Relaxed structures from a DFT study of an ordered monolayer of the amine C12H27N (R-NH2 → RNH2*, R = dodecyl) on bare rutile SnO2(110)

They can include metastable forms, forms that only their symmetry keeps from distorting, and reference structures, such as a clean host or a free molecule. Many lattices were held, and may come from another functional. Learned potentials proposed many of the starting structures, and made any amorphous part.

A slab (24 C, 54 H, 2 N, 32 O and 16 Sn atoms), relaxed in rev-vdW-DF2 with the first 24 atoms held:
128
Lattice="5.2423 3.6658 0 -3.8451 5.4987 0 0 0 48" pbc="T T F"
O 0.697 4.582 1
O 3.318 6.415 1
Sn -0.614 3.666 2.164
Sn 2.007 5.498 2.164
O 0.594 1.937 2.285
O 3.216 3.77 2.285
O -1.823 5.394 2.286
O 0.799 7.226 2.286
Sn 2.619 1.833 2.57
Sn 5.24 3.666 2.57
O 0.697 4.582 3.616
O 3.318 6.415 3.616
O 2.619 1.833 4.556
O 5.24 3.666 4.556
Sn 0.696 4.582 5.634
Sn 3.317 6.415 5.634
O 0.139 2.589 5.745
O 2.76 4.421 5.745
O -1.367 4.743 5.744
O 1.254 6.576 5.744
Sn 1.308 0.917 5.898
Sn 3.93 2.749 5.898
O 2.619 1.833 7.166
O 5.24 3.666 7.166
O -1.903 2.721 7.756
O 0.711 4.557 7.756
Sn -0.619 3.645 9.064
O -1.787 5.329 9.143
Sn 2.027 5.494 9.056
O 0.847 7.169 9.134
O 0.569 1.978 9.232
O 3.185 3.807 9.22
Sn -1.208 7.308 9.272
Sn 1.404 9.149 9.284
O 0.669 4.627 10.365
O 3.301 6.426 10.469
O -1.133 7.219 11.319
O 1.446 9.077 11.336
Sn 0.698 4.571 12.348
O 0.181 2.614 12.525
O 2.719 4.387 12.524
Sn 3.347 6.36 12.573
O -1.305 4.677 12.732
Sn -2.503 6.391 12.723
O 1.285 6.477 12.819
Sn 0.101 8.213 12.762
O -0.024 0.061 13.988
O 2.592 1.86 14.001
H -0.78 1.617 14.678
N -1.526 2.346 14.778
H 1.981 4.832 15.015
H -0.806 5.921 15.124
H -1.125 3.231 15.173
C 2.649 5.443 15.644
N -0.769 5.165 15.833
H 2.054 6.282 16.041
H -2.829 4.886 16.134
H 3.726 3.697 16.313
H 0.06 5.352 16.404
C -1.961 5.276 16.697
C 3.177 4.543 16.769
H -2.208 6.332 16.937
H 1.32 3.464 16.982
H 3.902 5.098 17.395
C 2.024 4.018 17.633
H -1.243 3.53 17.711
C -1.73 4.487 17.977
H 1.459 4.881 18.04
H 1.517 7.344 18.15
H 2.961 2.227 18.425
H -0.996 5.024 18.612
C 2.425 3.117 18.806
C 2.261 7.857 18.792
H 0.506 2.131 18.976
H -3.463 5.133 19.115
H 3.143 3.651 19.459
C 1.211 2.677 19.634
H 3.108 6.075 19.665
H 0.665 3.578 19.977
C 2.576 6.985 20.005
H 0.633 6.05 20.154
H -1.77 6.392 20.515
H -1.951 3.852 20.662
C 1.543 1.805 20.848
C 1.352 6.576 20.815
H -0.405 0.867 21.003
H 0.824 7.481 21.172
H 2.253 2.345 21.506
H 2.233 4.782 21.641
C 0.309 1.404 21.661
H -0.221 2.316 21.995
C 1.697 5.682 22.002
H -0.23 4.716 22.158
H -2.684 5.117 22.547
H 2.413 6.212 22.662
C 0.478 5.258 22.816
C 0.626 0.529 22.878
H 3.923 3.256 23.017
H -0.064 6.159 23.161
H 1.33 1.068 23.542
H 1.37 3.482 23.671
C 4.631 3.79 23.682
C 0.827 4.383 24.017
H 4.097 4.7 24.017
H -1.091 3.401 24.187
H 1.64 7.503 24.565
H 1.539 4.927 24.668
C -0.389 3.961 24.837
C 1.095 8.408 24.895
H -0.841 7.456 24.987
H -0.941 4.862 25.167
H -3.455 5.279 25.574
H 0.515 2.207 25.732
C -0.155 7.991 25.672
H 3.143 3.396 25.996
C -0.04 3.109 26.057
H 3.286 5.79 26.208
H 0.673 6.191 26.592
H 0.654 3.671 26.713
C -1.264 2.684 26.867
C 0.14 7.111 26.886
H -1.818 3.585 27.189
H -0.787 6.813 27.402
H 0.774 7.639 27.617
H -0.352 0.929 27.785
C -0.909 1.833 28.084
H 3.435 5.172 28.631
H -0.274 2.394 28.788

A slab (24 C, 54 H, 2 N, 32 O and 16 Sn atoms), relaxed in rev-vdW-DF2 with the first 24 atoms held:
128
Lattice="-6.4663 3.6658 0 -5.2423 -3.6658 0 0 0 48" pbc="T T F"
O -7.167 -0.917 1
O -4.546 0.916 1
Sn -5.856 0 2.164
Sn -3.235 1.833 2.164
O -4.648 -1.729 2.285
O -9.686 -0.105 2.286
O -2.027 0.104 2.285
O -7.065 1.728 2.286
Sn -2.623 -1.833 2.57
Sn -0.002 0 2.57
O -7.167 -0.917 3.616
O -4.546 0.916 3.616
O -2.624 -1.833 4.556
O -0.003 0 4.556
Sn -7.167 -0.917 5.634
Sn -4.546 0.916 5.634
O -5.103 -1.077 5.745
O -9.231 -0.756 5.744
O -2.482 0.756 5.745
O -6.61 1.077 5.744
Sn -3.934 -2.749 5.898
Sn -1.313 -0.916 5.898
O -2.623 -1.833 7.166
O -0.002 0 7.166
O -4.564 0.941 7.75
O -7.183 -0.893 7.752
Sn -8.472 -1.815 9.048
O -4.692 -1.669 9.143
Sn -5.876 0.002 9.052
O -2.066 0.165 9.144
O -9.656 -0.146 9.219
O -7.037 1.687 9.221
Sn -5.255 -3.649 9.284
Sn -2.636 -1.816 9.283
O -4.518 0.881 10.353
O -7.153 -0.939 10.459
O -5.311 -3.565 11.334
O -2.684 -1.758 11.336
Sn -4.552 0.934 12.332
O -6.57 1.1 12.505
Sn -7.181 -0.882 12.55
O -9.264 -0.786 12.557
Sn -1.331 -0.896 12.747
Sn -3.96 -2.725 12.768
O -5.114 -0.98 12.766
O -2.562 0.802 12.761
O -0.012 -0.002 14.011
O -9.03 1.743 14.011
N -7.407 -0.668 14.756
H -8.333 -0.209 14.791
H -6.58 1.224 15.139
H -7.469 -1.618 15.213
H -5.443 -0.145 15.332
C -6.475 0.198 15.524
H -2.506 -0.404 15.718
H -1.04 0.29 15.754
N -1.982 0.359 16.174
H -8.759 -0.71 16.941
C -6.773 0.156 17.027
H -8.757 1.057 16.955
C -8.26 0.169 17.389
H -6.312 -0.744 17.467
H -6.268 1.02 17.497
C -1.952 0.16 17.632
H -3.86 -0.836 17.74
H -3.947 0.925 17.848
H -1.368 -0.736 17.931
H -6.682 -2.643 18.097
C -3.367 0.049 18.192
H -5.125 2.744 18.82
H -4.05 -2.832 18.937
C -8.472 0.115 18.9
H -7.898 -0.737 19.312
C -9.934 -0.029 19.313
H -8.04 1.019 19.372
C -3.441 -0.05 19.719
H -5.338 -1.087 19.783
H -5.477 0.668 19.881
H -2.837 -0.907 20.07
C -4.875 -0.189 20.238
H -2.975 0.849 20.169
C -10.107 -0.15 20.825
H -6.742 2.446 20.785
H -5.692 -3.132 20.889
H -9.51 -1.006 21.193
H -9.675 0.745 21.315
C -6.316 3.349 21.265
H -6.878 -1.353 21.777
C -4.995 -0.286 21.76
H -7.046 0.401 21.863
H -4.39 -1.136 22.127
C -6.44 -0.445 22.239
H -4.553 0.619 22.223
H -8.348 2.158 22.744
H -2.066 0.245 22.82
C -6.478 3.241 22.78
C -1.465 -0.596 23.216
H -5.874 2.394 23.157
H -4.83 -3.186 23.259
H -8.454 -1.63 23.771
C -6.586 -0.535 23.759
H -8.648 0.123 23.836
H -5.976 -1.376 24.14
C -8.033 -0.711 24.224
H -6.163 0.377 24.223
H -3.511 -1.779 24.657
C -1.654 -0.682 24.73
H -3.71 -0.029 24.703
C -3.119 -0.859 25.131
H -7.519 2.147 25.133
H -1.249 0.233 25.205
C -8.181 -0.783 25.745
H -10.255 -0.166 25.802
H -4.783 1.749 25.778
H -7.552 -1.605 26.138
C -9.624 -0.979 26.21
H -7.775 0.144 26.195
C -3.343 -0.925 26.64
H -4.411 -1.046 26.886
H -2.796 -1.769 27.088
H -2.987 -0.006 27.134
C -9.783 -1.02 27.731
H -6.408 1.518 27.775
H -6.627 3.284 27.787
H -3.924 1.826 28.142
H -9.379 -0.089 28.167
C -5.994 2.464 28.167
H -6.092 2.442 29.263

A slab (24 C, 54 H, 2 N, 32 O and 16 Sn atoms), relaxed in rev-vdW-DF2 with the first 24 atoms held:
128
Lattice="5.2423 3.6658 0 -3.8451 5.4987 0 0 0 48" pbc="T T F"
O 0.697 4.582 1
O 3.318 6.415 1
Sn -0.614 3.666 2.164
Sn 2.007 5.498 2.164
O 0.594 1.937 2.285
O 3.216 3.77 2.285
O -1.823 5.394 2.286
O 0.799 7.226 2.286
Sn 2.619 1.833 2.57
Sn 5.24 3.666 2.57
O 0.697 4.582 3.616
O 3.318 6.415 3.616
O 2.619 1.833 4.556
O 5.24 3.666 4.556
Sn 0.696 4.582 5.634
Sn 3.317 6.415 5.634
O 0.139 2.589 5.745
O 2.76 4.421 5.745
O -1.367 4.743 5.744
O 1.254 6.576 5.744
Sn 1.308 0.917 5.898
Sn 3.93 2.749 5.898
O 2.619 1.833 7.166
O 5.24 3.666 7.166
O 0.675 4.613 7.755
O 3.298 6.441 7.755
O 0.556 2.006 9.133
Sn -0.611 3.688 9.057
O 3.164 3.827 9.139
Sn 1.984 5.502 9.058
O -1.799 5.355 9.22
O 0.826 7.191 9.231
Sn 2.606 1.848 9.284
Sn 5.222 3.693 9.269
O 3.348 6.37 10.36
O 0.706 4.564 10.47
O -0.084 0.131 11.314
O 2.547 1.92 11.339
Sn 3.307 6.426 12.339
O -1.42 4.723 12.501
O 1.291 6.61 12.526
Sn 0.649 4.635 12.576
Sn 3.918 2.79 12.716
Sn 1.274 0.947 12.765
O 0.055 2.657 12.804
O 2.719 4.514 12.769
O -1.176 7.286 13.989
O 1.399 9.14 13.998
H 0.073 6.017 14.725
N 0.439 5.041 14.779
H -1.439 4.101 15.039
H 3.678 4.235 15.116
H 1.389 5.002 15.232
H 2.584 3.182 15.643
C -0.509 4.259 15.613
H -0.058 3.272 15.814
N 2.998 4.097 15.878
H -1.373 5.939 16.651
C -0.868 4.988 16.912
H -0.613 1.049 17.021
C 3.801 3.988 17.109
H -2.623 3.763 17.166
H 0.436 8.489 17.201
H 0.057 5.25 17.461
C -1.779 4.125 17.787
H 1.3 2.969 18.077
H -1.219 3.222 18.093
H 2.436 5.229 18.184
C 3.004 4.3 18.365
H -2.911 5.711 18.74
C 2.044 3.222 18.86
C -2.344 4.809 19.036
H 2.603 2.289 19.072
H 3.713 4.521 19.184
H 1.192 7.157 19.173
H -1.513 5.165 19.677
C 1.996 7.532 19.84
H 0.729 4.602 19.873
H -0.324 2.32 20.142
C 1.335 3.71 20.124
H 2.58 6.64 20.135
C 0.456 2.689 20.836
H 4.605 3.526 20.817
H 2.104 4.069 20.837
H 1.063 1.805 21.112
H -0.315 6.759 21.133
C 1.354 8.134 21.091
H -0.817 4.147 21.798
H -3.097 4.83 21.776
C 0.459 7.136 21.831
C -0.206 3.27 22.085
H 1.059 6.252 22.122
H 3.392 5.534 22.174
H 2.997 3.081 22.779
H 0.581 3.662 22.761
C -1.073 2.275 22.852
H -1.851 6.288 23.123
C -0.225 7.713 23.071
H -0.456 1.409 23.158
H -2.369 3.742 23.771
C -1.089 6.696 23.817
H 0.544 8.114 23.761
C -1.745 2.884 24.082
H -0.462 5.834 24.116
H 1.867 5.134 24.197
H -0.967 3.304 24.75
H 1.414 2.618 24.751
C 2.643 5.556 24.867
C 2.053 1.766 25.051
H -3.381 5.805 25.08
H 3.27 4.699 25.179
H 2.807 2.186 25.746
C -2.642 6.228 25.788
H 1.335 7.018 25.784
H -2.001 5.381 26.093
C 1.969 6.165 26.096
H 0.35 4.741 26.21
H -0.183 2.126 26.735
H 2.741 6.592 26.766
C 1.12 5.166 26.881
C 0.475 1.286 27.011
H 1.754 4.314 27.191
H -0.148 0.515 27.494
H 1.188 1.658 27.765
H -0.186 6.638 27.821
C 0.451 5.785 28.107
H -0.183 5.057 28.638
H 1.203 6.158 28.821
